[PET-OMat-S (machine-learned potential)] ZrMoN2 (R-3m): ΔE_f = -1.00 eV per atom